First-principles data

[r2SCAN] Mg3Ru5P4 [Pm]: bulk modulus = 173 GPa
[r2SCAN] Cs2NbF6 [P-3m1]: bulk modulus = 26 GPa